Calculated properties

| Formula | Case | Theory | Remark | Result |
|---|---|---|---|---|
| bare GaP(110) | etch step *GaBr2 + Br2(g) → *GaBr2-Br + Br (on 1 P), where Br is shared with Ga (Br2 splitting its Br-Br bond; once the site has reacted with 2 Br2), 1.25 nm² cell | HSE06-D3(BJ)//r2SCAN+rVV10 | not checked against measurements; a barrierless path may exist; a higher saddle may lie on the way; a lower path may exist; the molecule first splits at other atoms; the saddle covers only a later part of the step; the saddle covers only part of the step | back-reaction barrier 0.01 eV |
| Mg at the Σ19 (116)[1-10] symmetric tilt grain boundary in bcc Mo | one solute atom per 0.61 nm² | RPBE | only its sign in r2SCAN was checked against measurements | free-surface minus interface segregation energy per solute atom (Rice-Wang, negative = embrittling), with the solute at its as-cleaved surface site -0.52 eV |
| SiH3N(CH3)2/Si-terminated Mo3Si(110) with an Br precoverage of 7.4 nm⁻² | supercell area of 1.35 nm² | rev-vdW-DF2 | this method missed its lab check on clean surfaces | surface binding energy of the adsorbate, Eb (negative if bound) -0.43 eV |
| gaseous Al(NCO)2 | name: bis(isocyanato)aluminium | G0W0@ωB97X-D3(BJ)//ωB97X-D3(BJ) | not checked against measurements | binding energy of occupied level 7, counted from the highest, with levels of like energy grouped 17.4 eV; binding energy of occupied level 8, counted from the highest, with levels of like energy grouped 18.0 eV; binding energy of occupied level 9, counted from the highest, with levels of like energy grouped 18.1 eV; binding energy of occupied level 10, counted from the highest, with levels of like energy grouped 19.1 eV; binding energy of occupied level 11, counted from the highest, with levels of like energy grouped 28.9 eV; binding energy of occupied level 12, counted from the highest, with levels of like energy grouped 34.1 eV |
| hydroxylated bixbyite In2O3(111), with 3.4 bridging OH per nm² | N atom (in C12H33HfN4; bonded to H, 2 C and Hf; donating an H bond to O) of reacted Hf(NEtMe)4 (turned into C12H33HfN4 (with H from the slab, on O)), coverage 0.56 per nm² | PBEsol ΔSCF on r2SCAN+rVV10 geometries | not checked against measurements; other products may be lower | N 1s core-electron binding energy (CEBE) relative to that of N with 2 C and one Hf as bonded neighbors in the free TEMAH molecule 1.18 eV |
| threefold-coordinated N with a dangling bond (bonded to three Ga) near the Si3N4/GaN(1-100) interface | d = 0.8 Å into GaN, interface 1, EF at VBM of GaN, referenced to H2 molecules | HISS | one site in one model; the carrier is trapped on other atoms nearby; not checked against measurements | E_form(q = 0) with respect to the H-passivated site 2.73 eV |
| As2Se3 with an amorphous structure | reaction As-Se + H2 → As-H + H-Se of one molecule with one As-Se bond, at one 2.46 Å bond picked as typical, with the attacked As bonded to 3 Se, and the leaving Se to 1 Se and 1 As at an angle of 108° to the bond | r2SCAN on r2SCAN+rVV10 geometries | not checked against measurements; a learned potential made the glass | energy of the unreacted molecule adjacent to the bond vs. the isolated molecule and guest-free glass 0.63 eV |
| antiparallel bilayer of H-WTe2 on SnS2 with its upper layer shifted 5/6 of the cell's long diagonal from AbC CbC stacking | sites lettered from the bottom, anions in capitals, strained to a common lattice, AbC AcA is at 1/3 | r2SCAN+rVV10 | not checked against measurements; rough, as the gap is nearly or fully closed | energy relative to AbC AcA stacking 60.74 meV per unit cell; interlayer separation measured between the facing planes of atoms 3.720 Å; potential step (top vacuum minus bottom vacuum) 186.5 mV |